Calculated properties

formula; case; functional; remark; result
bare (110)-oriented tungsten surface; Ta atom (bonded to 5 Cl, and to 3 W of the surface) of intact adsorbed TaCl5, coverage = 0.88/nm2; PBEsol ΔSCF on r2SCAN+rVV10 geometries; "its lab check passed, but had no case like this; partly dissociated, with a bond stretched by over 18%; its calibration, in a metal, may not carry over; at best metastable, as a reacted form is lower; less sure for a transition metal in a compound"; Ta 4f7/2 core-level binding energy relative to EF (calibrated against one experimental peak) 23.62 eV
bare (110)-oriented tantalum surface; "surface Ta atom (bonded to 10 Ta, and to Cl and Si of the adsorbate; 0.1 Å above the adsorbate-free surface's top heavy atom; Ta-Ta 2.81 to 3.39 Å, Ta-adsorbate Cl 2.60 Å, Ta-adsorbate Si 2.82 Å) beside reacted SiHCl3 (split into ClSi (on Ta), H (on Ta) and 2 × Cl (on Ta)), coverage = 0.81/nm2"; r2SCAN ΔSCF on r2SCAN+rVV10 geometries; "its lab check passed, but had no case like this; other products may be lower"; "Ta 4f7/2 core-level binding energy relative to EF (calibrated against one experimental peak) 22.25 eV; binding energy offset of the tantalum 4f7/2 photoemission peak from the substrate's own peak 0.68 eV; initial-state term of ΔEB(Ta 4f7/2) relative to the substrate line 0.78 eV; Ta 4f7/2 XPS shift due to final-state effects, measured from the substrate's own peak -0.10 eV"